First-principles data

formula; symmetry; functional; result
Sc3FePd12; P4/mmm; r²SCAN; "V_zz at the Fe nucleus -1.03 ×10²¹ V/m²; (V_xx − V_yy)/V_zz at the Fe site 0.00"
CaZn3Si2; C2/m; r²SCAN; "bare plasma frequency ω_pl 3.00 eV; Fermi velocity v_F (rms) 5.90 ×10⁵ m/s; ρ_0λ product 34.4 ×10⁻¹⁶ Ω m²; min. plasma freq. 2.52 eV; highest plasma frequency ω_p in any direction 3.35 eV; resistivity scaling figure of merit ρλ for the best axis 28.9 ×10⁻¹⁶ Ω m²"
GaVO4; Pnc2; r²SCAN; effective mass of electrons 4.90 mₑ
Li6CuO4; P42/nmc; r²SCAN; "energy above the convex hull 55 meV per atom; cohesive energy of the solid 3.98 eV atom⁻¹; density 2.90 g/cc"